a CuGa2/GaSb(110) stack was studied in r²SCAN with HSE06 band edges (remark: this method failed its lab check), where its electron barrier equals 0.44 eV and its hole barrier equals 0.10 eV.
a CrB/diamond(001) stack was studied in r²SCAN with HSE06 band edges (remark: this method failed its lab check), where its electron barrier equals 4.37 eV and its hole barrier equals 0.93 eV.
Within r²SCAN+rVV10 with HSE06 band edges, TiSi(110) [Pnma] on an InP(110) [F-43m] substrate (remark: this method failed a lab check: a barrier's change between two metals on one substrate) is found to have an electron barrier of 0.49 eV and a hole barrier of 0.89 eV.
Within r²SCAN with hybrid band edges, the interface between Al0.5Si0.5N1.17 and 4H-SiC (remark: a learned potential made the glass; this method failed a lab check: barrier for electrons) is found to have an electron barrier of 1.142 eV.
IrO2(101) [P42/mnm] on an AlInN2(110) [Pmc21] [wurtzite (10-10)] substrate was studied in r²SCAN+rVV10 with HSE06 band edges (remark: this method failed a lab check: a barrier's change between two metals on one substrate), where its electron barrier equals 1.42 eV and its hole barrier equals 1.09 eV.
ScAl3(110) [Pm-3m] on a CuInS2(110) [I-42d] substrate was studied in r²SCAN+rVV10 with HSE06 band edges (remark: this method failed a lab check: a barrier's change between two metals on one substrate), where its electron barrier equals 0.01 eV and its hole barrier equals 1.17 eV.
Within r²SCAN with HSE06 band edges, an Y/InAlAs2(001) stack (remark: this method failed a lab check: a barrier's change between two contacts on one III–V crystal; this method failed a lab check: a barrier's change between two nitrides or other such compounds on Si or Ge) is found to have an electron barrier of 0.35 eV and a hole barrier of 1.01 eV.
Within r²SCAN with HSE06 band edges, a WNi4/Ge(111) stack (remark: this method failed its lab check) is found to have an electron barrier of 0.63 eV and a hole barrier of 0.02 eV.